Computed values

r2SCAN-L run on Al8NiCo3Ru4 in No. 139 (remark: doubtful: it includes the strain energy of another functional's geometry) finished: ΔE_mix vs. P4/mmm RuCoAl2 and P4/mmm RuNiAl2 = -5.116 meV per atom